A surface O atom (bonded to Si, and to Hf of the adsorbate; 0.5 Å below the adsorbate-free surface's top heavy atom; one of 2 alike) beside the adsorbed product of the step O-H* + O-HfCl3* → (O)2HfCl2* + HCl (earlier: HfCl4 binds at O-H and loses Cl as HCl) on OH-terminated amorphous SiO2 (4.1 OH nm⁻²) (adsorbed at a surface density of 0.69 × 10¹⁴ per cm²) was studied in r2SCAN ΔSCF on r2SCAN+rVV10 geometries (remark: its lab check passed, but had no case like this; one small patch, and a learned potential made the glass; the surface is metastable, as it has a lower form; the product may have lower forms), where its O 1s XPS binding energy referred to the vacuum level of the surface before adsorption and calibrated to a single measured peak equals 537.59 eV, its E_B(O 1s) − E_B(substrate O 1s) equals -0.62 eV, its ΔBE_initial(O 1s) vs. substrate peak equals -0.16 eV and its O 1s final-state shift vs. the substrate line equals -0.46 eV.